Computed values

Compound & Case & Method & Remark & Quadrupole coupling constant C_Q of ¹¹⁵In [MHz] & Asymmetry η$_Q$ of the quadrupole coupling tensor \\
\hline
a-InGaZnO$_4$ model prepared by cooling at 3 K/ps & In atom (bonded to 6 O; to 5 O without the defect; 2.49 Å from the defect) at an O vacancy (charge +2; the missing O was bonded to 2 In and 2 Ga; nearest metals Ga at 2.0 Å, Ga at 2.3 Å, In at 2.5 Å, In at 2.5 Å and Ga at 3.0 Å) & r2SCAN & such values missed their lab check, which had only other elements; a learned potential made the glass & -220 & 0.76 \\